First-principles data

Q: What does ωB97M-V//r2SCAN+rVV10 give for the reaction Al(acnac)* + 2 F* → Al vacancy + AlF2(acnac)(g) (acnac = 4-iminopent-2-en-2-olate) at a top Al atom (originally bonded to 3 O and 3 F) on fluorinated alpha-Al2O3(0001), 15.3 F/nm² (1.37 nm² surface cell) (remark: not checked against measurements)?
A: The desorption energy of the etch product is 2.15 eV.

Task: estimate the rev-vdW-DF2 result for ML SnS2 atop polar ML CuInP2Se6 (SnS2 on the polar layer's Cu-free face, √3×√3 on 1×1 cells twisted by 30°, polar layer strained to fit with its dipole pointing away from the interface) (remark: not checked against measurements).
Answer: interlayer binding energy 18.06 meV/Å², interlayer spacing between the facing atomic planes 3.030 Å and electrostatic potential step (vacuum above minus below) -0.526 V

Task: estimate the r2SCAN+rVV10 result for an O atom (in OH; bonded to H, and to Ti of the surface; donating an H bond to O) of reacted MeSO3H (split into CH3O2S (on Ti) and OH (on Ti)) on clean TiN(100) (adsorbed at an areal density of 0.86/nm²) (remark: other products may be lower).
Answer: bond length O-H 0.97 Å, bond length O-Ti (to the surface) 1.84 Å, hydrogen-bond length from H to its acceptor (donated to O) 2.09 Å and height above the adsorbate-free surface's top heavy atom 2.0 Å

Q: What does PBE0-D3(BJ) give for the gas-phase reaction Ti(vinyl)(NMe2)3 → Ti(NMe2)3 + vinyl?
A: The Ti-C distance to the leaving ligand in the reactant is 2.104 Å, the total Wiberg-Mayer bond order to the leaving ligand is 0.74, the relaxed force constant of the bond that breaks is 183 N/m, the Bader charge on the leaving ligand in the reactant is -0.58 e and the electronic dissociation energy to unrelaxed fragments is 359 kJ/mol.

Q: What does r2SCAN+rVV10//rev-vdW-DF2 give for CH3CHCH2(ads) → CH3CCH2(ads) + H(ads) on Al-terminated γ-TiAl(110) (remark: the same calculation in rev-vdW-DF2 missed its lab check; the slab's lower magnetic state isn't used)?
A: The activation barrier from the adsorbed reactant is 0.47 eV and the energy of the transition state relative to the gas-phase reactant is 0.02 eV.

Task: estimate the scalar-relativistic MP2 result for a two-atom system of uncharged B and Si in free space (lowest-lying state found, classical elastic scattering, repulsive part of the interaction, vs. relative kinetic energy) (remark: not checked against measurements; less sure, as one determinant describes the pair poorly).
Answer: momentum-transfer cross section (at 100 eV) 1.72 Å², momentum-transfer cross section (at 300 eV) 0.833 Å², momentum-transfer cross section (at 1000 eV) 0.335 Å² and momentum-transfer cross section (at 3000 eV) 0.114 Å²

Q: What does optB88-vdW//rev-vdW-DF2 give for the reaction CH3C(O)NCH* + O* → CH3C(O)NC* + OH* on the Rh(111) surface (remark: the same calculation in rev-vdW-DF2 missed its lab check)?
A: The activation barrier from the separately adsorbed reactants is 1.56 eV.

Q: What does ωB97M-V//ωB97X-D3(BJ) give for the dissociation of gas-phase IrCl2Br⁺ into IrCl2⁺ and Br (remark: not checked against measurements; a ground state's spin is unsure)?
A: The dissociation energy at 0 K is 2.29 eV.

Task: estimate the r2SCAN on r2SCAN+rVV10 geometries result for a C atom (in a molecule with no bond to the surface; bonded to 3 H and O; one of 3 alike) of intact adsorbed SiPh(OMe)3 on OH-terminated α-cristobalite SiO2(101) bearing 4.9 single Si–OH groups per square nanometer (adsorbed at an areal density of 0.61/nm²).
Answer: Bader charge of C (ground state) 0.51 e, Bader charge of C (with the core hole, counting its charge) -0.57 e, adsorbate's gain of Bader electrons with the core hole (which overstates the charge transfer) 0.05 and range of the initial-state C 1s shifts over the like atoms (highest less lowest) 0.19 eV

Q: What does HISS give for Hf-site Lu in baddeleyite-type hafnium oxide (total magnetic moment 1 μB for q = 0 and 0 μB for q = -1) (remark: the same atoms are lower as another defect; such values missed their lab check)?
A: The effective phonon energy (charge 0, along the 0/-1 configuration coordinate) is 28 meV, the relaxation energy (charge -1, from the geometry of charge 0) is 1.43 eV, the Huang Rhys factor (charge -1, from the geometry of charge 0) is 42, the effective phonon energy (charge -1, along the 0/-1 configuration coordinate) is 30 meV and the emission width at 0 K (electron capture at charge 0) is 0.55 eV.

Task: estimate the B2GP-PLYP-D3(BJ)//ωB97X-D3(BJ) result for the gas-phase ion-pair dissociation e⁻ + OsOF4 → OsF4⁻ + O⁺ + e⁻ (remark: not checked against measurements).
Answer: thermochemical threshold energy at 0 K 14.71 eV

Q: What does DD-r2SCAN give for F on C's site next to P on Si's site in 4H-SiC (space group P63mc) (in its lowest form at each charge) (remark: not checked against measurements)?
A: The relaxation volume (charge +1, Fermi level at the valence band top) is 5.6 Å³, the relaxation volume (charge +1, Fermi level at the conduction band bottom) is 6.1 Å³, the slope of the formation energy with tensile biaxial strain in the (001) plane (charge +1, Fermi level at the valence band top) is -218 meV/%, the slope of the formation energy with tensile strain under uniaxial stress along [100] (charge +1, Fermi level at the valence band top, minimum over orientations) is -116 meV/% and the slope of the formation energy with tensile strain under uniaxial stress along [100] (charge +1, Fermi level at the valence band top, maximum over orientations) is -66 meV/%.